{"formula": "interstitial hydrogen in amorphous indium tin oxide (In:Sn = 9:1)", "case": "sample of 18 electron-trapping sites, Fermi energy at the conduction band edge", "xc": "DFT (r2SCAN)", "remark": "a learned potential made the glass; not checked against measurements", "fraction of sites for which q = +1 is the stable charge state [%]": 100}
{"formula": "hydrogen interstitial defect in amorphous In-Ga-Sn oxide of metal composition In:Ga:Sn = 1:1:1", "case": "sample of 12 electron-trapping sites, Fermi energy at the conduction band edge", "xc": "HISS", "remark": "a learned potential made the glass; not checked against measurements", "fraction of sites for which q = +1 is the stable charge state [%]": 92, "fraction of sites for which q = -1 is the stable charge state [%]": 8}
{"formula": "one H substituting for O in amorphous In-Ga-Sn oxide (In:Ga:Sn = 4:1:1)", "case": "sample of 11 electron-trapping sites, Fermi energy at the conduction band edge", "xc": "hybrid DFT (HSE06)", "remark": "a learned potential made the glass; not checked against measurements", "fraction of sites for which q = +1 is the stable charge state [%]": 100}
{"formula": "an O vacancy holding one H in amorphous In-Sn-Zn oxide (In:Sn:Zn = 1:1:1)", "case": "9 sampled sites that can trap electrons, Fermi level at the conduction band minimum", "xc": "HSE06 (relaxed in HSE06)", "remark": "a learned potential made the glass; not checked against measurements", "fraction of sites for which q = +1 is the stable charge state [%]": 100}